DFT results

Calculations on BrCsF₂ [Pnnm] (at 8 GPa) with r²SCAN+D4 (remark: without LO-TO splitting) yield a top optical phonon of 456 cm⁻¹.